First-principles data

Q: What does r²SCAN give for the (110) tetragonal Mo7Re4RuAl2 surface in No. 123?
A: The electron work function is 4.74 eV.

Q: What does r²SCAN+rVV10 give for the (20-21) hexagonal Re2C surface in No. 194?
A: The electron work function is 4.90 eV.

Q: What does r²SCAN+rVV10 give for the (0001) surface of Ta2Tl2CS2 in R-3m?
A: The electron work function is 3.18 eV.

Task: estimate the r²SCAN result for the (10-12) hexagonal NbC8 surface in No. 191.
Answer: electron work function 4.40 eV

Q: What does GGA-PBEsol give for the (100) orthorhombic BaAg8 surface in No. 63?
A: The electron work function is 4.00 eV.

Q: What does r²SCAN give for the (221) cubic TaMoRe2 surface in No. 225?
A: The electron work function is 4.27 eV.

Task: estimate the r²SCAN result for the (010) orthorhombic TiTaO4 surface in No. 65.
Answer: electron work function 4.05 eV

Q: What does r²SCAN give for the (001) tetragonal Ni4GaO8 surface in No. 119?
A: The electron work function is 5.62 eV.

Q: What does r²SCAN give for the (11-20) hexagonal Sc2SiBSe surface in No. 187?
A: The electron work function is 3.91 eV.

Q: What does r²SCAN give for the (114) orthorhombic TiW3 surface in No. 71?
A: The electron work function is 4.28 eV.

Q: What does r²SCAN give for the (100) tetragonal V2Mo2C3 surface in No. 139?
A: The electron work function is 4.22 eV.

Task: estimate the r²SCAN result for the (301) tetragonal Mg2Ga4Sn surface in No. 139.
Answer: electron work function 4.08 eV